First-principles data

PET-OMAD-S (machine-learned potential) gives orthorhombic RhV (space group Cmmm, no. 65) an energy of formation of -0.40 eV/atom.